Computed values

InNO4 (P-1) was studied in TASK, where its theoretical excess of the least direct gap over the band gap in TASK equals 0.00 eV.
Within TASK, CdGeSe4Zn (I-4) is found to have a theoretical excess of the least direct gap over the band gap in TASK of 0.00 eV.
Ag2S4SiSr (I-42m) was studied in TASK, where its theoretical excess of the least direct gap over the band gap in TASK equals 0.54 eV.
AgCdInP2S2Si (P-421m) was studied in TASK, where its theoretical excess of the least direct gap over the band gap in TASK equals 0.00 eV.
Within TASK, HP3Si (R3) is found to have a theoretical excess of the least direct gap over the band gap in TASK of 0.51 eV.
AsGeSe (Pnna) was studied in TASK, where its theoretical excess of the least direct gap over the band gap in TASK equals 0.12 eV.
Mg3N2 (Pbcn) was studied in TASK, where its theoretical excess of the least direct gap over the band gap in TASK equals 0.00 eV.
Be2CaP2 (P-3m1) was studied in TASK, where its theoretical excess of the least direct gap over the band gap in TASK equals 0.93 eV.